With GGA-PBEsol, we obtain for Zr-site Mg at an ⟨a⟩ edge dislocation of the prismatic slip system in zirconium in P6$_{3}$/mmc (dislocation with 1/3⟨11-20⟩ Burgers vector on the (1$\bar{1}$00) slip plane, line sense along [0001], supercell length 10.2 Å per defect along the line) a nearest-neighbor distance of Mg in the bulk of 3.14 Å and a Löwdin charge of Mg in the bulk of 1.15 e.

With r²SCAN, we obtain for substitutional Mg on the Si site at the Si-core 30° Shockley partial in silicon carbide in F$\bar{4}$3m (Burgers vector 1/6⟨112⟩, line along ⟨110⟩, glide plane (111), core structure: glide set, with its core atoms paired along the line, one defect per 12.3 Å of line) a Mg nearest-neighbour distance at the dislocation core (q = 0) of 2.00 Å, a net atomic charge of Mg at the dislocation core from Löwdin population analysis, charge state 0 of 1.56 e, a distance from the dislocation core center to the most stable site, q = 0 of 0.5 Å and an excess Voronoi cell volume in the defect-free core at its preferred segregation site (charge state 0) of 11.9 %.